DFT results

At the DFT-PBEsol level, SnGe [I-4m2, no. 119] (external pressure of 2 GPa) shows a volume of 21.9 Å³ per atom.
According to DFT-PBE, Ta3NbO10 [Pm, no. 6] has a volume of 14.1 Å³ per atom.
According to DFT-PBE, HfZrN2 [C2/m] (+3% uniaxial strain along [001]) has a volume of 12.2 Å³ per atom.
According to DFT (LDA), In3AlGa2As6 [P31m, no. 157] has a volume of 24.7 Å³ per atom.
According to SevenNet-l3i5 (machine-learned potential), Sc2AlGaO6 [R3] (-1.2% biaxial strain in the (0001) plane) has a volume of 10.4 Å³ per atom.
According to MACE-MPA-0 (machine-learned potential), Mn3Co2O5 [R-3m, no. 166] has a volume of 11.0 Å³ per atom.
At the DFT (LDA) level, CdPbO2 [P4mm, no. 99] shows a volume of 16.7 Å³ per atom.
According to DFT (LDA), SiGe [Cc] has a volume of 20.6 Å³ per atom.
At the DFT-PBEsol level, Fe5Ni [Cmmm] (+0.5% uniaxial strain along [100]) shows a volume of 10.8 Å³ per atom.
At the DFT (r2SCAN) level, AgAuSn8 [C222, no. 21] shows a volume of 25.6 Å³ per atom.
At the PET-OMAD-S (machine-learned potential) level, Li2TiWO6 [R3] shows a volume of 9.9 Å³ per atom.
According to DFT-PBE, Mg3Cd2Zn3O8 [P3m1, no. 156] (-1.5% [1-100] uniaxial strain) has a volume of 13.3 Å³ per atom.
At the DFT (r2SCAN) level, Sn7C [P3m1, no. 156] shows a volume of 30.4 Å³ per atom.
According to DFT-PBEsol, LiLu4ScS8 [F-43m, no. 216] has a volume of 23.0 Å³ per atom.
At the PET-OMat-S (machine-learned potential) level, Ni2Ag2CdGe [P-6m2, no. 187] shows a volume of 15.4 Å³ per atom.
According to PBE+D3, Li2SnN2 [P-3m1, no. 164] has a volume of 10.4 Å³ per atom.